hydroxylated m-HfO2(-111) with 2.3 terminal OH, 2.3 bridging OH and 2.3 H2O per nm², surface Hf atom (bonded to 6 O, and to N of the adsorbate; 1.9 Å below the adsorbate-free surface's top heavy atom) beside the adsorbed product of the step O-H* + SiH(NMe2)3 → O-SiH(NMe2)2* + HNMe2, surface coverage 0.76 nm⁻²
functional: r2SCAN ΔSCF on r2SCAN+rVV10 geometries
remark: its lab check passed, but had no case like this; the product may have lower forms; less sure for a transition metal in a compound
core-level Hf 4f7/2 binding-energy shift (relative to the substrate's own line): 0.18 eV
initial-state part of the Hf 4f7/2 shift (relative to the substrate's own line): 0.16 eV
final-state (screening) part of the Hf 4f7/2 shift (relative to the substrate's own line): 0.02 eV